DFT (r2SCAN) predicts that NdPdSn (P-62m) has a Fermi velocity v_F of 4.14 10⁵ m/s.
DFT (r2SCAN) gives Y5Ni2Bi (#140) a Fermi velocity v_F of 1.98 10⁵ m/s.
DFT (r2SCAN) gives Mg3TiNi2 (#227) a Fermi velocity v_F of 3.11 10⁵ m/s.
DFT (r2SCAN) predicts that Ti3Ni20P6 (#225) has a Fermi velocity v_F of 1.19 10⁵ m/s.